According to r2SCAN meta-GGA, a suspended (111)-oriented film, 1.1 nm in thickness, of titanium nitride [Fm-3m, #225] (conduction along [1-21] at 300 K, 9 layers of atoms, each face ending in titanium) (remark: not checked against measurements; magnetic here, unlike the bulk, perhaps spuriously) has a width-normalised ballistic conductance for a chemical potential shift of -0.2 eV of 8.18 G₀/nm, a width-normalised ballistic conductance for a chemical potential shift of -0.1 eV of 8.83 G₀/nm, a width-normalised ballistic conductance for a chemical potential shift of +0.1 eV of 9.32 G₀/nm and a width-normalised ballistic conductance for a chemical potential shift of +0.2 eV of 10.7 G₀/nm.
According to RPBE on rescaled r2SCAN geometries, a suspended (100)-oriented film, 0.77 nm in thickness, of nickel monosilicide [Pnma, #62] (12 atomic layers, Si termination top and bottom, bulk-truncated d12(Si–Ni) = 0.87 Å, ordered Cl adatoms (5.4 nm⁻²) on the top face only, 300 K, I ∥ [010]) (remark: not checked against measurements) has a width-normalised ballistic conductance for a chemical potential shift of -0.2 eV of 6.24 G₀/nm, a width-normalised ballistic conductance for a chemical potential shift of -0.1 eV of 5.68 G₀/nm, a width-normalised ballistic conductance for a chemical potential shift of +0.1 eV of 5.55 G₀/nm and a width-normalised ballistic conductance for a chemical potential shift of +0.2 eV of 4.79 G₀/nm.
At the RPBE on rescaled r2SCAN geometries level, a suspended (110)-oriented film, 1.9 nm in thickness, of ruthenium aluminide [Pm-3m, #221] (slab of 9 atomic layers, ordered F adlayer (7.9 atoms/nm²) on the top surface, 300 K, transport along [1-10]) (remark: not checked against measurements) shows a width-normalised ballistic conductance for a chemical potential shift of -0.2 eV of 22.3 G₀/nm, a width-normalised ballistic conductance for a chemical potential shift of -0.1 eV of 20.9 G₀/nm, a width-normalised ballistic conductance for a chemical potential shift of +0.1 eV of 17.8 G₀/nm and a width-normalised ballistic conductance for a chemical potential shift of +0.2 eV of 15.3 G₀/nm.
At the r2SCAN meta-GGA level, a free-standing 1.82 nm thick (110) film of NiAl [Pm-3m] (9 atomic layers, with 8.6 O atoms/nm² adsorbed in an ordered layer on the top face, 300 K, current along [1-10]) (remark: not checked against measurements) shows a width-normalized ballistic conductance of 13.7 G₀/nm, a ballistic conductance normalised to cross-sectional area of 0.582 ×10¹⁵ S/m², a ratio of ballistic conductance per cross-sectional area to that of the bulk of 0.566, a conductivity relative to bulk at the same constant relaxation time of 0.391 and a G_bal/G_bal,clean along the same crystal direction of 0.650.
According to RPBE on rescaled r2SCAN geometries, a free-standing 0.31 nm thick (010) film of RhSi [Pnma] (2 atomic layers, 300 K, current along [001]) (remark: not checked against measurements; very sensitive to the Fermi level) has a width-normalised ballistic conductance for a chemical potential shift of -0.2 eV of 3.89 G₀/nm, a width-normalised ballistic conductance for a chemical potential shift of -0.1 eV of 3.35 G₀/nm, a width-normalised ballistic conductance for a chemical potential shift of +0.1 eV of 2.05 G₀/nm and a width-normalised ballistic conductance for a chemical potential shift of +0.2 eV of 2.55 G₀/nm.
At the r2SCAN meta-GGA level, a suspended (111)-oriented film, 0.41 nm in thickness, of copper [Fm-3m, #225] (at 300 K, for charge transport in the [10-1] direction in a slab of 2 atomic planes) (remark: not checked against measurements) shows a width-normalized ballistic conductance of 6.95 G₀/nm, a ballistic conductance normalised to cross-sectional area of 1.30 ×10¹⁵ S/m², a ratio of ballistic conductance per cross-sectional area to that of the bulk of 1.11 and a conductivity relative to bulk at the same constant relaxation time of 1.08.
According to PBEsol + non-self-consistent spin-orbit coupling on rescaled r2SCAN geometries, a free-standing 3.13 nm thick (001) film of MoSi2 [I4/mmm] (24 atomic layers, both faces Si-terminated and cut 1.29 Å above the next Mo layer, 300 K, current along [110]) (remark: not checked against measurements) has a width-normalised ballistic conductance for a chemical potential shift of -0.2 eV of 7.72 G₀/nm, a width-normalised ballistic conductance for a chemical potential shift of -0.1 eV of 6.19 G₀/nm, a width-normalised ballistic conductance for a chemical potential shift of +0.1 eV of 8.75 G₀/nm and a width-normalised ballistic conductance for a chemical potential shift of +0.2 eV of 9.91 G₀/nm.
According to PBEsol on rescaled r2SCAN geometries, a suspended (100)-oriented film, 0.61 nm in thickness, of scandium trialuminide [Pm-3m, #221] (3 atomic planes, Al termination on each side, ordered Cl adsorption on the top surface at 6 atoms nm⁻², [010] transport at 300 K) (remark: not checked against measurements) has a width-normalised ballistic conductance for a chemical potential shift of -0.2 eV of 4.93 G₀/nm, a width-normalised ballistic conductance for a chemical potential shift of -0.1 eV of 4.87 G₀/nm, a width-normalised ballistic conductance for a chemical potential shift of +0.1 eV of 5.05 G₀/nm and a width-normalised ballistic conductance for a chemical potential shift of +0.2 eV of 4.79 G₀/nm.
At the PBEsol on rescaled r2SCAN geometries level, a suspended (100)-oriented film, 0.75 nm in thickness, of IrAl [Pm-3m, #221] (conduction along [011] at 300 K, 5 layers of atoms, each face ending in aluminum) (remark: not checked against measurements) shows a width-normalized ballistic conductance of 5.01 G₀/nm, a ballistic conductance normalised to cross-sectional area of 0.519 ×10¹⁵ S/m², a ratio of ballistic conductance per cross-sectional area to that of the bulk of 1.62, a conductivity relative to bulk at the same constant relaxation time of 0.932 and a fraction of the ballistic conductance carried by the more conductive spin channel of 50 %.
At the RPBE on rescaled r2SCAN geometries level, a free-standing 0.92 nm thick (111) film of CoSi2 [Fm-3m] (9 atomic layers, both faces Si-terminated and cut 0.77 Å above the next Co layer, 300 K, current along [1-21]) (remark: not checked against measurements) shows a width-normalised ballistic conductance for a chemical potential shift of -0.2 eV of 12.4 G₀/nm, a width-normalised ballistic conductance for a chemical potential shift of -0.1 eV of 12.6 G₀/nm, a width-normalised ballistic conductance for a chemical potential shift of +0.1 eV of 9.68 G₀/nm and a width-normalised ballistic conductance for a chemical potential shift of +0.2 eV of 7.74 G₀/nm.
At the RPBE on rescaled r2SCAN geometries level, a suspended (110)-oriented film, 0.67 nm in thickness, of rhodium [Fm-3m, #225] (slab of 5 atomic layers, ordered N adlayer (9.8 atoms/nm²) on the top surface, 300 K, transport along [1-10]) (remark: not checked against measurements; functionals differ widely on its moments) shows a width-normalised ballistic conductance for a chemical potential shift of -0.2 eV of 13.3 G₀/nm, a width-normalised ballistic conductance for a chemical potential shift of -0.1 eV of 12.3 G₀/nm, a width-normalised ballistic conductance for a chemical potential shift of +0.1 eV of 11.7 G₀/nm and a width-normalised ballistic conductance for a chemical potential shift of +0.2 eV of 11.6 G₀/nm.
According to RPBE on rescaled r2SCAN geometries, a free-standing 1.75 nm thick (0001) film of MoP [P-6m2] (11 atomic layers, both faces Mo-terminated, 300 K, current along [11-20]) (remark: not checked against measurements) has a width-normalized ballistic conductance of 13.5 G₀/nm, a ballistic conductance normalised to cross-sectional area of 0.596 ×10¹⁵ S/m², a ratio of ballistic conductance per cross-sectional area to that of the bulk of 0.987 and a conductivity relative to bulk at the same constant relaxation time of 0.638.
According to r2SCAN meta-GGA, a free-standing 1.75 nm thick (100) film of CoSi [P213] (32 atomic layers, both faces Co/Si-terminated and cut 0.87 Å above the next Co/Si layer, 300 K, current along the more conductive in-plane <100> axis) (remark: not checked against measurements; magnetic here, unlike the bulk, perhaps spuriously; functionals differ widely on its moments) has a width-normalised ballistic conductance for a chemical potential shift of -0.2 eV of 5.08 G₀/nm, a width-normalised ballistic conductance for a chemical potential shift of -0.1 eV of 3.99 G₀/nm, a width-normalised ballistic conductance for a chemical potential shift of +0.1 eV of 5.08 G₀/nm and a width-normalised ballistic conductance for a chemical potential shift of +0.2 eV of 4.98 G₀/nm.
According to PBEsol + non-self-consistent spin-orbit coupling on rescaled r2SCAN geometries, a suspended (100)-oriented film, 0.44 nm in thickness, of ruthenium monosilicide [Pm-3m, #221] (conduction along [011] at 300 K, 3 layers of atoms, each face ending in silicon) (remark: not checked against measurements) has a width-normalised ballistic conductance for a chemical potential shift of -0.2 eV of 4.41 G₀/nm, a width-normalised ballistic conductance for a chemical potential shift of -0.1 eV of 4.61 G₀/nm, a width-normalised ballistic conductance for a chemical potential shift of +0.1 eV of 5.43 G₀/nm and a width-normalised ballistic conductance for a chemical potential shift of +0.2 eV of 6.02 G₀/nm.
At the RPBE on rescaled r2SCAN geometries level, a suspended (10-10)-oriented film, 3.05 nm in thickness, of ruthenium [P63/mmc, #194] (26-atomic-layer slab, Ru termination on both sides, each cut 0.78 Å above the adjacent layer, 300 K, current ∥ [1-210]) (remark: not checked against measurements; functionals differ widely on its moments) shows a width-normalised ballistic conductance for a chemical potential shift of -0.2 eV of 51.0 G₀/nm, a width-normalised ballistic conductance for a chemical potential shift of -0.1 eV of 50.6 G₀/nm, a width-normalised ballistic conductance for a chemical potential shift of +0.1 eV of 48.9 G₀/nm and a width-normalised ballistic conductance for a chemical potential shift of +0.2 eV of 51.8 G₀/nm.
According to PBEsol + non-self-consistent spin-orbit coupling on rescaled r2SCAN geometries, a free-standing 2.38 nm thick (111) film of Au [Fm-3m] (10 atomic layers, 300 K, current along [1-21]) (remark: not checked against measurements) has a width-normalized ballistic conductance of 26.0 G₀/nm, a ballistic conductance normalised to cross-sectional area of 0.854 ×10¹⁵ S/m², a ratio of ballistic conductance per cross-sectional area to that of the bulk of 0.966 and a conductivity relative to bulk at the same constant relaxation time of 0.956.
According to PBEsol + non-self-consistent spin-orbit coupling on rescaled r2SCAN geometries, a free-standing 0.67 nm thick (111) film of Ir [Fm-3m] (3 atomic layers, with 7.8 Cl atoms/nm² adsorbed in an ordered layer on the top face, 300 K, current along [1-21]) (remark: not checked against measurements; the adsorbed atoms are so close that they probably repel and overlap) has a width-normalized ballistic conductance of 13.4 G₀/nm, a ballistic conductance normalised to cross-sectional area of 1.57 ×10¹⁵ S/m², a ratio of ballistic conductance per cross-sectional area to that of the bulk of 0.816, a conductivity relative to bulk at the same constant relaxation time of 0.543 and a G_bal/G_bal,clean along the same crystal direction of 0.792.
According to RPBE on rescaled r2SCAN geometries, a suspended (110)-oriented film, 0.63 nm in thickness, of rhodium aluminide [Pm-3m, #221] (slab of 3 atomic layers, ordered O adlayer (8 atoms/nm²) on the top surface, 300 K, transport along [1-10]) (remark: not checked against measurements) has a width-normalised ballistic conductance for a chemical potential shift of -0.2 eV of 3.66 G₀/nm, a width-normalised ballistic conductance for a chemical potential shift of -0.1 eV of 3.16 G₀/nm, a width-normalised ballistic conductance for a chemical potential shift of +0.1 eV of 3.03 G₀/nm and a width-normalised ballistic conductance for a chemical potential shift of +0.2 eV of 3.12 G₀/nm.
According to RPBE on rescaled PBEsol geometries, a suspended (100)-oriented film, 1.21 nm in thickness, of cobalt [Fm-3m, #225] (at 300 K, for charge transport in the [001] direction in a slab of 7 atomic planes) (remark: not checked against measurements) has a width-normalized ballistic conductance of 21.4 G₀/nm, a ballistic conductance normalised to cross-sectional area of 1.34 ×10¹⁵ S/m², a ratio of ballistic conductance per cross-sectional area to that of the bulk of 0.813, a conductivity relative to bulk at the same constant relaxation time of 0.868 and a ratio of majority-spin to total ballistic conductance of 38 %.
At the PBEsol on rescaled r2SCAN geometries level, a suspended (110)-oriented film, 1.78 nm in thickness, of molybdenum [Im-3m, #229] (slab of 8 atomic layers, ordered F adlayer (7.1 atoms/nm²) on the top surface, 300 K, transport along [1-1-1]) (remark: not checked against measurements) shows a width-normalized ballistic conductance of 25.0 G₀/nm, a ballistic conductance normalised to cross-sectional area of 1.09 ×10¹⁵ S/m², a ratio of ballistic conductance per cross-sectional area to that of the bulk of 0.848, a conductivity relative to bulk at the same constant relaxation time of 0.621 and a G_bal/G_bal,clean along the same crystal direction of 0.792.
According to r2SCAN on rescaled PBEsol geometries, a suspended (110)-oriented film, 1.8 nm in thickness, of platinum [Fm-3m, #225] (at 300 K, for charge transport in the [001] direction in a slab of 13 atomic planes) (remark: not checked against measurements) has a width-normalized ballistic conductance of 36.7 G₀/nm, a ballistic conductance normalised to cross-sectional area of 1.57 ×10¹⁵ S/m², a ratio of ballistic conductance per cross-sectional area to that of the bulk of 0.758 and a conductivity relative to bulk at the same constant relaxation time of 0.583.
At the PBEsol + non-self-consistent spin-orbit coupling on rescaled r2SCAN geometries level, a suspended (111)-oriented film, 1.83 nm in thickness, of tungsten [Im-3m, #229] (at 300 K, for charge transport in the [1-21] direction in a slab of 20 atomic planes) (remark: not checked against measurements) shows a width-normalised ballistic conductance for a chemical potential shift of -0.2 eV of 9.68 G₀/nm, a width-normalised ballistic conductance for a chemical potential shift of -0.1 eV of 9.74 G₀/nm, a width-normalised ballistic conductance for a chemical potential shift of +0.1 eV of 6.93 G₀/nm and a width-normalised ballistic conductance for a chemical potential shift of +0.2 eV of 6.50 G₀/nm.
At the r2SCAN meta-GGA level, a suspended (0001)-oriented film, 0.71 nm in thickness, of tungsten carbide [P-6m2, #187] (conduction along [11-20] at 300 K, 5 layers of atoms, each face ending in tungsten) (remark: not checked against measurements) shows a width-normalised ballistic conductance for a chemical potential shift of -0.2 eV of 5.51 G₀/nm, a width-normalised ballistic conductance for a chemical potential shift of -0.1 eV of 5.03 G₀/nm, a width-normalised ballistic conductance for a chemical potential shift of +0.1 eV of 4.21 G₀/nm and a width-normalised ballistic conductance for a chemical potential shift of +0.2 eV of 3.64 G₀/nm.
At the PBEsol on rescaled r2SCAN geometries level, a suspended (110)-oriented film, 0.68 nm in thickness, of tungsten disilicide [I4/mmm, #139] (at 300 K, for charge transport in the [1-1-1] direction in a slab of 3 atomic planes) (remark: not checked against measurements) shows a width-normalised ballistic conductance for a chemical potential shift of -0.2 eV of 9.20 G₀/nm, a width-normalised ballistic conductance for a chemical potential shift of -0.1 eV of 8.61 G₀/nm, a width-normalised ballistic conductance for a chemical potential shift of +0.1 eV of 5.03 G₀/nm and a width-normalised ballistic conductance for a chemical potential shift of +0.2 eV of 3.86 G₀/nm.